Simulation summary

r2SCAN+rVV10 run on vacuum-separated HfO2 (100) slab containing 6 cation planes and constructed from the non-centrosymmetric orthorhombic structure (space group Pca2_1), polar axis c, with 2 H2O taken up on each face per 25 Å² cell (remark: not checked against measurements) finished: mean bond length in cation layer 1 (counted from the surface, mean of both faces) = 2.126 Å, mean bond length in cation layer 2 (counted from the surface, mean of both faces) = 2.128 Å, mean bond length in cation layer 3 (counted from the surface, mean of both faces) = 2.129 Å
r2SCAN+rVV10 run on isolated slab with 8 metal-atom layers built from bulk P42/nmc Hf0.5Zr0.5O2 in the (100) orientation, indexed on a 3.6 × 3.6 × 5.2 Å cell, Hf and Zr in alternate planes, with 4 H2O taken up on each face per 37 Å² cell (remark: not checked against measurements) finished: mean bond length in cation layer 1 (counted from the surface, mean of both faces) = 2.111 Å, mean bond length in cation layer 2 (counted from the surface, mean of both faces) = 2.158 Å, mean bond length in cation layer 3 (counted from the surface, mean of both faces) = 2.151 Å, mean bond length in cation layer 4 (counted from the surface, mean of both faces) = 2.149 Å